| Crystal | Symmetry | Functional | Remark | Effective mass of electrons [m_0] |
|---|---|---|---|---|
| Cs3ClBr2 | P-3m1 | r2SCAN meta-GGA | - | 0.40 |
| MgY2GeO6 | R-3 | r2SCAN meta-GGA | - | 0.93 |
| CuGaC4PN3 | R3m | DFT-LDA | doubtful | 1.94 |
| Cs2Al2N2S | C2/m | mBJ | - | 0.56 |
| Mg4BiSbAs2O12 | Amm2 | r2SCAN+D4 | - | 0.82 |
| In3Al2PAs4 | R3m | TASK | - | 0.11 |
| Al4PAs3 | Pmm2 | GGA-PBEsol | - | 0.30 |
| CsLiO | P4/nmm | TPSS | doubtful: it relaxed to a cell whose proportions differ from the given one's by over 8% | 0.53 |
| KTlSn2Br6 | R3 | r2SCAN meta-GGA | doubtful: it relaxed to a cell whose proportions differ from the given one's by over 8% | 0.62 |
| half-Heusler HfRhAs | F-43m | r2SCAN meta-GGA | - | 0.22 |
| AuCuInGaTe2Se2 | P1 | r2SCAN meta-GGA | doubtful: the gap is so narrow that the bands may be inverted | 0.05 |
| BaSnPbO3 | Cc | BEEF-vdW | - | 0.86 |
| AsInO3 | Pna2_1 | SCAN+rVV10 | - | 1.01 |
| NaAlSe2 | P-3m1 | HSE06 hybrid DFT | - | 0.39 |
| LaAgOSe | P4/nmm | GGA-PBEsol | - | 0.24 |
| Rb2CdThSe4 | P2/m | r2SCAN+D3(BJ)+SOC | - | 0.35 |
| Au2TlBiCl6 | R-3 | GGA-PBEsol | - | 0.44 |
| Ga2STe2 | I4_1md | GGA-PBEsol | - | 0.39 |
| CuAgHgGeS4 | I-4 | HSE12s | - | 0.16 |
| Ge5SSe3Te | I4mm | vdW-DF-cx | - | 0.21 |
| CdAlPSe | R3m | TPSS | - | 0.14 |
| Li2BaSnO4 | I-42m | GGA-PBEsol | - | 0.44 |
| Ba2CdF6 | P-3m1 | mBEEF | - | 0.63 |
| SnZn4SSe4 | R3m | r2SCAN meta-GGA | - | 0.92 |